According to r2SCAN, F6MgSn(11-20) in R-3 (outermost layer half a plane of F, subsurface half a plane of F and F) has a surface energy γ of 0.79 J/m².

According to r2SCAN, a dilute P solute in Hf3Si2 in P4/mbm (remark: it replaces Si) has a ΔH_sol at saturation of 0.06 eV and a relaxation volume ΔV_rel of -2.7 Å³ per solute atom.

According to r2SCAN+rVV10 with HSE06 band edges, antisite Al on the Cd sublattice in AlAsCdSe in R3m (at the defect's most favorable μ limit) has an E_f(q = +1, EF = E_VBM) of -1.10 eV and an E_f(q = 0, EF = E_VBM) of 0.89 eV.

According to r2SCAN, Ho3PrS6(001) in P2_1/m (outermost layer S, subsurface HoS) has a surface energy γ of 0.98 J/m².

According to r2SCAN with HSE06 band edges, Ca-site Mg in CaH2O7P2 in C2/c (at the defect's most favorable μ limit) has an E_f(q = +1, EF = E_VBM) of -1.24 eV and an E_f(q = 0, EF = E_VBM) of 0.38 eV.

At the HSE06 level, a random solid solution of ZnGe0.25Si0.75N2 in Pna2_1 shows a calculated bandgap energy of 4.57 eV.

At the r2SCAN with HSE06 band edges level, O-site F in O11Se2V2 in C2/c (8f site, fractional coordinates 0.15, 0.12, 0.91) (remark: further charges may be stable) shows a PL band width W(300 K) for hole capture by the 0 state of 0.62 eV.

According to r2SCAN, β-C2O4Rb2(111) (outermost layer O, subsurface Rb) has a surface energy γ of 0.23 J/m².

At the r2SCAN level, the (010) surface of Ba4Sn3O10 in Cmce (ending in O over Ba and Sn) shows a displacement of surface oxygen atoms away from the middle of the slab of -0.04 Å.

At the r2SCAN+rVV10 level, AgF9O2W2 in P2/c shows an E_exfol of 19.2 meV/Å^2, an exfoliation energy per atom of 35 meV/atom and a monolayer ionization potential of 8.67 eV.

At the HSE06 level, antisite O on the C sublattice in Al4CO4 in Cmc2_1 (remark: further charges may be stable) shows a (0/2+) thermodynamic transition level above the valence band edge of 3.00 eV, a (0/2+) thermodynamic transition level below the conduction band edge of 2.18 eV, a (1−/0) thermodynamic transition level above the valence band edge of 4.98 eV and a (1−/0) thermodynamic transition level below the conduction band edge of 0.21 eV.

According to r2SCAN with HSE06 band edges, Lu-site Mg in Ga5Lu3O12 in Ia-3d (remark: further charges may be stable) has a (1−/0) thermodynamic transition level above the valence band edge of 1.25 eV and a (1−/0) thermodynamic transition level below the conduction band edge of 3.96 eV.